First-principles data

- LiYSeTe in P3m1: AM05 harmonic mean of the directional hole effective masses 0.359 m_e
- SiGe in C2/m, +1.5% biaxial strain in the (100) plane, other dimensions held: GLLB-SC harmonic mean of the directional hole effective masses 0.133 m_e
- ZnSnO3 (zinc tin trioxide) in R3c: DFT (r2SCAN) harmonic mean of the directional hole effective masses 2.251 m_e
- CdZn4MgSe6 in C2: DFT (PBEsol) harmonic mean of the directional hole effective masses 0.249 m_e
- MgZnO2 in Pmn21, +2% biaxial strain in the (001) plane: PBE+D3(BJ) harmonic mean of the directional hole effective masses 0.869 m_e
- TiO2 (titania) in P3221, ε_biax = +2.4% in the (11-20) plane: GFN1-xTB (tight binding) harmonic mean of the directional hole effective masses 2.765 m_e, E(ε) − E(0) 5.085 meV per atom, mean in-plane stress σ∥ (positive = tensile) 2.018 GPa [experiment: unstrained TiO2 (anatase, I41/amd): hole mass = 0.8 m_e]
- HfSrO2 in R3m: DFT (r2SCAN) (remark: doubtful) harmonic mean of the directional hole effective masses 1.592 m_e
- GaZn2CuS4 in I-42m, +2% [001] uniaxial strain: PBE+D3(BJ) harmonic mean of the directional hole effective masses 0.434 m_e